DFT results

An O atom (bonded to 3 In and 1 Zn; 3.95 Å from the defect) at an O vacancy holding one H (charge +1; as H on metal; the missing O was bonded to 2 In, 1 Ga and 1 Zn; nearest metals In at 2.0 Å, In at 2.2 Å, Ga at 2.3 Å, Zn at 2.9 Å and Ga at 3.3 Å) in amorphous 3:1:2 indium-gallium-zinc oxide was studied in r²SCAN (remark: not checked against measurements; a learned potential made the glass; without the cell's charged background, about 0.2 eV higher per unit of positive charge; with the core hole its sign may differ), where its ΔE_B(O 1s, initial state) with respect to the pristine-film O average equals 0.03 eV and its O 1s binding energy shift in the initial-state approximation, relative to the same atom without the defect equals -0.07 eV.